DFT results

Task: estimate the HSE result for TlTcO4Cl2 (space group I-4).
Answer: theoretical direct gap E_g^dir 3.53 eV

Task: estimate the r2SCAN+rVV10 result for CoKS2 (space group P63/mmc).
Answer: theoretical direct gap E_g^dir 1.41 eV

Task: estimate the HSE result for CsBaSb (space group Pnma).
Answer: theoretical direct gap E_g^dir 1.89 eV

Task: estimate the r2SCAN+rVV10 result for ReTeSe (space group P-1).
Answer: theoretical direct gap E_g^dir 1.03 eV